orthorhombic Sr-Ag-In compound Sr3Ag2In3 (space group Cmcm, no. 63) by DFT-r2SCAN -> lightness in the CIE L*a*b* color space 81, a* value -1, CIELAB b* 9, metric chroma C*ab 9